formula	symmetry	functional	formation energy from the elements [eV per atom]
GaPt2Zr	Fm-3m	DFT (r2SCAN)	-0.90
CuIrO5Sr	C2/c	r2SCAN+U	-1.45
Al12Mg16Zn	I-43m	DFT (r2SCAN)	0.01
AgScTe2	P-42_1m	r2SCAN+rVV10	-0.91